We ran r2SCAN meta-GGA on the Ti-Nb-In compound Ti₄Nb₅In₂ (C2/m) and found that its g(E_F) is 0.87 per eV per atom.